Simulation summary

InNZr₂ (P6₃/mmc), phosphorus substitutional on nitrogen (PN), substituted fraction x = 1/8 by SCAN+rVV10 => DOS within ~0.4 eV of EF 0.398 states/eV per atom
Hf₂ScTiZr₄ (P4/mmm) by OFR2 => DOS within ~0.4 eV of EF 1.483 states/eV per atom
NbNi₂Ti (Imma) by rev-vdW-DF2 => DOS within ~0.4 eV of EF 0.751 states/eV per atom
V12RuGe3 (Pmmm) by HSE12 => DOS within ~0.4 eV of EF 0.564 states/eV per atom
PdTe2 (P-3m1), Se substituting for Te, 1 in 36 by optB88-vdW => DOS within ~0.4 eV of EF 0.489 states/eV per atom
Ba₂LaCu₃O₇ (La-123) (P4mm) by TM => DOS within ~0.4 eV of EF 0.353 states/eV per atom
AgInSe₂ (silver indium selenide) (R3̄m), magnesium substitutional on silver (MgAg), substituted fraction x = 1/7 by DFT-PBEsol => DOS within ~0.4 eV of EF 0.250 states/eV per atom
Al₃LaMn (Pm3̄m) by MN12-L => DOS within ~0.4 eV of EF 0.309 states/eV per atom
Cr3Si-type PtTi₃, gold substitutional on titanium (AuTi), substituted fraction x = 1/24 by HISS => DOS within ~0.4 eV of EF 0.640 states/eV per atom
In₃N₄Y (Pm3̄m), neutral yttrium interstitial (Yᵢ), 32-atom simulation cell by DFT-PBEsol => DOS within ~0.4 eV of EF 0.114 states/eV per atom
OSe₂VY (C2/m), calcium substitutional on yttrium (Ca_{Y}), substituted fraction x = 1/6 by DFT-PBEsol => DOS within ~0.4 eV of EF 0.577 states/eV per atom, spin polarization around the Fermi energy 91.31 %, net spin magnetic moment per cell 11.11 Bohr magnetons, highest spin moment of any atom 1.758 Bohr magnetons
HfZrNb2N4 (P-6m2) by MGGAC => DOS within ~0.4 eV of EF 0.363 states/eV per atom